{"compound": "Ti2RuIr2GeSi(101) surface", "space_group": "No. 24", "method": "r²SCAN", "remark": "may be polar", "surface formation energy [J/m²]": 2.34}
{"compound": "B2 CoBe", "method": "r²SCAN", "bulk modulus B_0 [GPa]": 208}